| Formula | Space group | Case | Functional | Remark | Energy of formation [eV per atom] | measured |
|---|---|---|---|---|---|---|
| monoclinic Y2Mo2Ge2C | No. 12 | - | DFT (PBEsol) | - | -0.62 | - |
| beta′-MoO3 | - | - | HSE06 hybrid DFT | doubtful: it includes the strain energy of another functional's geometry | -1.87 | MoO3 (Pnma): formation enthalpy = -180 kcal/mol |
| tetragonal Ag2ZnSiTe4 | No. 82 | - | HSE06 hybrid DFT | - | -0.30 | - |
| monoclinic lanthanum lutetium niobium oxide LaLu5Nb2O14 | No. 12 | - | r2SCAN meta-GGA | - | -3.64 | - |
| monoclinic Au-Sn compound AuSn2 | No. 15 | - | DFT-LDA | doubtful: it includes the strain energy of another functional's geometry | -0.11 | AuSn2 (Pbca): formation enthalpy = -10.14 kcal/mol (298.15 K) |
| monoclinic Nb-Ta-Mo-W compound Nb2TaMo2W4 | No. 12 | - | DFT (PBEsol) | - | -0.08 | - |
| Fe3Sn | Fm-3m | - | DFT-LDA | - | 0.11 | - |
| orthorhombic Ca2Ti2S3O3 | No. 42 | - | BEEF-vdW | doubtful: it includes the strain energy of another functional's geometry | -2.36 | - |
| monoclinic sodium lithium hafnium oxide Na2Li2HfO4 | No. 12 | - | SevenNet-l3i5+D3(BJ) (machine-learned potential) | - | -2.44 | - |
| GaAl2Te3 | C2/m | sheet, 1 layer | rVV10 | - | -0.29 | - |
| Ti4Nb3 | I4/mmm | - | HSE06 hybrid DFT | doubtful: it includes the strain energy of another functional's geometry | 0.12 | - |
| tetragonal barium copper phosphide BaCu2P2 | No. 129 | - | HSE06 hybrid DFT | doubtful: it includes the strain energy of another functional's geometry | -0.55 | - |
| rhombohedral hafnium niobium tin silicide Hf3Nb3SnSi | No. 148 | - | r2SCAN meta-GGA | - | -0.27 | - |
| monoclinic Mn3FeB3C | No. 6 | - | DFT (PBEsol) | - | -0.33 | - |
| orthorhombic Sr-La-In compound SrLa5In6 | No. 71 | - | N12 | doubtful: it includes the strain energy of another functional's geometry | -0.50 | - |
| tetragonal GeSiC | No. 119 | - | r2SCAN+D3(BJ) | - | 0.31 | - |
| post-perovskite MgGeO3 | - | - | r2SCAN meta-GGA | - | -2.21 | MgGeO3 (phase not stated): formation enthalpy = -1208.3 kJ/mol (298 K) |
| monoclinic lanthanum gold silicide La2AuSi2 | No. 12 | - | r2SCAN meta-GGA | - | -0.87 | - |
| monoclinic scandium tungsten nitride ScWN3 | No. 11 | - | optB88-vdW | doubtful: it includes the strain energy of another functional's geometry | -1.38 | - |
| monoclinic lanthanum yttrium sulfide LaYS3 | No. 11 | - | r2SCAN meta-GGA | - | -2.48 | - |
| tetragonal Ba-Sr-In compound BaSr2In3 | No. 123 | - | HSE06 hybrid DFT | doubtful: it includes the strain energy of another functional's geometry | -0.45 | - |
| orthorhombic Ag2SiS3 | No. 36 | - | DFT (PBEsol) | - | -0.39 | - |
| Nb3Ru4Ga | R-3m | - | DFT (PBEsol) | - | -0.33 | - |
| tetragonal BiSbO4 | No. 88 | - | HSE06 hybrid DFT | - | -1.22 | - |